We ran r2SCAN+rVV10 on one Ar atom in densified amorphous SiO2 (at one cell's lowest site, centred 2.77 Å from the nearest atom of the undisturbed glass, closest contact Ar to O 2.89 Å, at rest) (remark: the glass is a bond-switching model) and found that its Bader charge on Ar is 0.00 e, its displacement of the most displaced atom of the amorphous host is 0.14 Å and its distortion energy of the glass matrix is 0.05 eV.

We ran r2SCAN+rVV10 on one Ar atom in Ta2O5 glass (static geometry at the minimum-energy site of one simulation cell, centre 2.82 Å from the closest atom of the guest-free glass, closest contact Ar···O = 2.92 Å) (remark: a learned potential made the glass) and found that its Bader charge on Ar is 0.00 e, its displacement of the most displaced atom of the amorphous host is 0.20 Å and its distortion energy of the glass matrix is 0.07 eV.

We ran r2SCAN+rVV10 on one Ar atom in amorphous SiN:H containing 20 at.% hydrogen (modeled as Si44N62H26) (static geometry at the minimum-energy site of one simulation cell, centre 2.73 Å from the closest atom of the guest-free glass, closest contact Ar···H = 2.73 Å) (remark: the glass is a bond-switching model) and found that its Bader charge on Ar is -0.01 e, its displacement of the most displaced atom of the amorphous host is 0.01 Å and its distortion energy of the glass matrix is 0.00 eV.

We ran r2SCAN (VASP) on interstitial argon at an intrinsic stacking fault on the (111) plane of silicon (Fd-3m) (net charge 0 e) and found that its net atomic charge of Ar from Bader analysis, lowest-energy site in the fault is -0.2 e, its minimum Ar–Si separation for the most stable site within the fault is 2.663 Å, its argon Bader net charge away from the fault (bulk-like site) is -0.2 e, its smallest argon–silicon separation well away from the fault is 2.544 Å and its defect relaxation volume away from the fault, in the bulk-like region is 25.0 Å³.

When one Ar atom in porous organosilica glass (SiCOH) with Me/Si = 2/3 (simulation cell: Si27C18O45H54) (static geometry at the minimum-energy site of one simulation cell, centre 2.83 Å from the closest atom of the guest-free glass, closest contact Ar···H = 2.98 Å) is calculated with r2SCAN+rVV10 (remark: the glass is a bond-switching model), the Bader charge on Ar is 0.00 e, the displacement of the most displaced atom of the amorphous host is 0.30 Å and the distortion energy of the glass matrix is 0.01 eV.

When one Ar atom in Si3N4 glass (at the barrier top in a single cell's bottleneck, within a ring of 6 Si and 6 N, centred 1.3 Å from the nearest atom of the undeformed glass, tightest contact 2.24 Å between Ar and Si) is calculated with r2SCAN+rVV10 (remark: a learned potential made the glass; bonds of the glass change; a lower path may be missing), the Bader charge on Ar is -0.14 e, the displacement of the most displaced atom of the amorphous host is 1.24 Å, the distortion energy of the glass matrix is 3.53 eV and the residual strain energy after gas removal is 1.10 eV.

When interstitial argon in nickel monoaluminide (Pm-3m) (most stable position, Ar coordination: 4 Ni + 2 Al) is calculated with DFT-r2SCAN, the Bader charge on Ar is -0.51 e and the argon atomic volume V from Bader partitioning is 13.7 Å³.

We ran r2SCAN+rVV10 on one Ar atom in amorphous SiO2 containing one OH for every six silicon atoms (simulated as Si36O75H6) (static geometry at the minimum-energy site of one simulation cell, centre 3.29 Å from the closest atom of the guest-free glass, closest contact Ar···O = 3.30 Å) (remark: the glass is a bond-switching model) and found that its Bader charge on Ar is 0.00 e, its displacement of the most displaced atom of the amorphous host is 0.01 Å and its distortion energy of the glass matrix is 0.00 eV.